Computed values

1. Cu8PtFe2 (space group No. 12): PET-OMat-S (machine-learned potential) wavenumber of the lowest-lying optical phonon at the Brillouin zone centre (negative if imaginary) 99.66 cm^-1
2. Zr3CdC2 (space group No. 194): rSCAN DOS near EF (about ±0.4 eV) 0.449 states/eV per atom
3. InNi2Ti (space group No. 123): PBEsol (remark: without LO-TO splitting) highest phonon wavenumber at q = 0 (without LO–TO splitting) 286 cm^-1
4. Zn2NiIr2OsTa2 (space group No. 5): BEEF-vdW (remark: doubtful: it includes the strain energy of another functional's geometry) formation energy from the elements -0.34 eV/atom
5. GaFeTi (space group No. 107): rSCAN (remark: doubtful) DOS near EF (about ±0.2 eV) 0.353 states/eV per atom, Fermi velocity averaged over the Fermi surface 3.003 10⁵ m/s, spin polarization P close to the Fermi level 10.81 %, maximum site-projected spin moment 2.063 μB
6. KSnBi (space group P63mc): r2SCAN mean atomic volume 38.8 Å^3/atom
7. In2NiIr2Zr3Mg (space group No. 38): PBEsol+DMFT largest long-lived d-shell local moment in the paramagnetic state 0.047 μB, maximum short-time (τ = 0) d-shell moment 0.931 μB, quasiparticle mass enhancement 1.034
8. WRhCoCu (space group F-43m): LDA mean atomic volume 12.4 Å^3/atom
9. BiY4Te3 (space group No. 13): r2SCAN mean atomic volume 29.9 Å^3/atom
10. Ca3BaS4 (space group No. 65): PBEsol compression modulus 56 GPa
11. Al4CdP4S (space group No. 160): PBEsol formation energy from the elements -0.59 eV/atom
12. SnCd4STe2Se2 (space group No. 12): HSE06 DOS near EF (about ±0.2 eV) 0.072 states/eV per atom